First-principles data

## ZnAgIrLa2(0 0 1) surface (No. 11), outermost layer LaAgZn, subsurface Ir
r2SCAN meta-GGA results
specific surface energy: 0.70 J/m^2

## Rh5SrAs2(1 0 0) surface (No. 71), outermost layer Rh5SrAs2, subsurface Rh5SrAs2
r2SCAN meta-GGA results
specific surface energy: 1.45 J/m^2

## aluminium nitride(1 1 0) surface (No. 225), outermost layer a half layer of AlN, subsurface AlN
r2SCAN meta-GGA results
specific surface energy: 2.52 J/m^2

## CrCaP2O7(0 0 1) surface (No. 2), outermost layer CaO, subsurface O
r2SCAN+U results
specific surface energy: 0.40 J/m^2

## Ca3CoRhO6 (R-3c), (11-20) surface, ending in 2 Ca over 2 O
r2SCAN meta-GGA results
specific surface energy: 1.04 J/m^2

## ZnGa2VO6 (C2/c), (110) surface, ending in O over O and V
r2SCAN+U results
specific surface energy: 0.67 J/m^2

## CuTi2O2(PO4)2 (P21/c), (10-2) surface, ending in O over Ti
r2SCAN meta-GGA results
specific surface energy: 0.85 J/m^2

## Rh4YSi2(1 0 0) surface (No. 62), outermost layer Rh, subsurface Y
r2SCAN meta-GGA results
specific surface energy: 2.07 J/m^2

## NbGd3O7(-1 1 2) surface (No. 2), outermost layer O, subsurface O and O
r2SCAN meta-GGA results
specific surface energy: 0.86 J/m^2

## EuCu2Sn2 (C2/m), (100) surface, ending in half a plane of Eu over Sn
r2SCAN meta-GGA results
specific surface energy: 0.95 J/m^2

## L12 YPt3 (Pm-3m), (110) surface, ending in half a plane of Pt over YPt
r2SCAN meta-GGA results
specific surface energy: 1.88 J/m^2

## BaCaVO(PO4)2 (P21/c), (100) surface, ending in half a plane of O over half a plane of O and O
r2SCAN+U results
specific surface energy: 0.86 J/m^2